{"compound": "junction between Ge0.78125Si0.21875 and Si, coherently strained to (001)-oriented Si0.9375Sn0.0625", "method": "HSE06+SOC", "electron barrier from the first layer into the second [eV]": -0.483, "hole barrier from the first layer into the second [eV]": 0.659, "calculated first layer's gap [eV]": 0.741, "calculated second layer's gap [eV]": 0.918}
{"compound": "junction between LaScO3 and PbHfO3, coherently strained to (001)-oriented LaScO3", "method": "a dielectric-dependent hybrid+SOC", "remark": "this method failed a lab check: barrier for electrons", "electron barrier from the first layer into the second [eV]": -1.91}
{"compound": "Ge/Si0.96875Ge0.03125 on Si0.3125Ge0.6875(110)", "method": "HSE06+SOC", "electron barrier from the first layer into the second [eV]": -0.405, "hole barrier from the first layer into the second [eV]": 0.698, "calculated first layer's gap [eV]": 0.624, "calculated second layer's gap [eV]": 0.918}
{"compound": "junction between Al0.3125In0.6875P and Al0.125In0.875P, coherently strained to (110)-oriented InP", "method": "HSE06+SOC", "electron barrier from the first layer into the second [eV]": -0.156, "hole barrier from the first layer into the second [eV]": -0.0192, "calculated first layer's gap [eV]": 1.71, "calculated second layer's gap [eV]": 1.54}
{"compound": "junction between GaP0.5625As0.4375 and AlP, coherently strained to (110)-oriented GaP", "method": "HSE06+SOC", "electron barrier from the first layer into the second [eV]": -0.509, "hole barrier from the first layer into the second [eV]": 0.960, "calculated first layer's gap [eV]": 1.74, "calculated second layer's gap [eV]": 2.19}
{"compound": "junction between In0.5625Ga0.4375As0.8125P0.1875 and GaP0.1875As0.8125, coherently strained to (001)-oriented GaAs", "method": "HSE06+SOC", "electron barrier from the first layer into the second [eV]": 0.403, "hole barrier from the first layer into the second [eV]": 0.168, "calculated first layer's gap [eV]": 0.889, "calculated second layer's gap [eV]": 1.46}
{"compound": "Al0.5625Ga0.4375As0.9375P0.0625/In0.625Al0.3125Ga0.0625P on In0.4375Al0.5625P(001)", "method": "HSE06+SOC", "electron barrier from the first layer into the second [eV]": -0.0429, "hole barrier from the first layer into the second [eV]": 0.257, "calculated first layer's gap [eV]": 1.96, "calculated second layer's gap [eV]": 2.18}
{"compound": "junction between InP and In0.5Al0.3125Ga0.1875As, coherently strained to (110)-oriented InP", "method": "HSE06+SOC", "electron barrier from the first layer into the second [eV]": -0.00310, "hole barrier from the first layer into the second [eV]": -0.276, "calculated first layer's gap [eV]": 1.38, "calculated second layer's gap [eV]": 1.11}
{"compound": "junction between Bi0.5Y0.5ScO3 and Sr0.5Pb0.5Sn0.5Ti0.5O3, coherently strained to (001)-oriented K0.5Ag0.5NbO3", "method": "a dielectric-dependent hybrid+SOC", "remark": "this method failed a lab check: barrier for electrons", "electron barrier from the first layer into the second [eV]": -0.868}
{"compound": "junction between In0.8125Al0.1875As0.75P0.25 and InP, coherently strained to (001)-oriented InP", "method": "HSE06+SOC", "electron barrier from the first layer into the second [eV]": 0.0962, "hole barrier from the first layer into the second [eV]": 0.302, "calculated first layer's gap [eV]": 0.986, "calculated second layer's gap [eV]": 1.38}
{"compound": "junction between InAs and Ga0.375Al0.625Sb, coherently strained to (001)-oriented AlSb", "method": "HSE06+SOC", "electron barrier from the first layer into the second [eV]": 1.39, "hole barrier from the first layer into the second [eV]": -0.277, "calculated first layer's gap [eV]": 0.175, "calculated second layer's gap [eV]": 1.29}
{"compound": "junction between Ge0.625Si0.375 and Ge0.4375Si0.5625, coherently strained to (001)-oriented Si", "method": "HSE06+SOC", "electron barrier from the first layer into the second [eV]": -0.0773, "hole barrier from the first layer into the second [eV]": 0.201, "calculated first layer's gap [eV]": 0.693, "calculated second layer's gap [eV]": 0.816}
{"compound": "junction between Ge0.875Si0.125 and Ge0.125Si0.875, coherently strained to (001)-oriented Si0.75Ge0.25", "method": "HSE06+SOC", "electron barrier from the first layer into the second [eV]": -0.388, "hole barrier from the first layer into the second [eV]": 0.730, "calculated first layer's gap [eV]": 0.654, "calculated second layer's gap [eV]": 0.997}
{"compound": "junction between LaLu0.25Al0.75O3 and NaSb0.25Nb0.75O3, coherently strained to (001)-oriented SrTiO3", "method": "a dielectric-dependent hybrid+SOC", "remark": "this method failed a lab check: barrier for electrons", "electron barrier from the first layer into the second [eV]": -2.59}
{"compound": "In0.25Al0.1875Ga0.5625As/In0.1875Ga0.8125As0.75Sb0.25 on GaAs(001)", "method": "HSE06+SOC", "electron barrier from the first layer into the second [eV]": -0.0769, "hole barrier from the first layer into the second [eV]": -0.462, "calculated first layer's gap [eV]": 1.26, "calculated second layer's gap [eV]": 0.726}
{"compound": "junction between Ga0.4375In0.5625P and Ga0.8125Al0.1875As, coherently strained to (001)-oriented GaAs", "method": "HSE06+SOC", "electron barrier from the first layer into the second [eV]": 0.0256, "hole barrier from the first layer into the second [eV]": -0.327, "calculated first layer's gap [eV]": 1.84, "calculated second layer's gap [eV]": 1.53}